Calculated properties

When Sn incorporated on the C sublattice (SnC) in 4H-CSi (4H polytype, hexagonal (h) C site, neutral, 1e20 defects/cm³) is calculated with PBEsol (partly with r²SCAN force constants) + T-matrix and Boltzmann transport (remark: the same calculation in r2SCAN missed its lab check; from a small supercell, whose images affect the defect strongly), the average phonon-defect scattering rate at 2 THz is 2.6 ns⁻¹, the average phonon-defect scattering rate at 3 THz is 61 ns⁻¹, the average phonon-defect scattering rate at 4 THz is 550 ns⁻¹, the average phonon-defect scattering rate at 6 THz is 58 ns⁻¹, the average phonon-defect scattering rate at 8 THz is 140 ns⁻¹ and the average phonon-defect scattering rate at 12 THz is 120 ns⁻¹.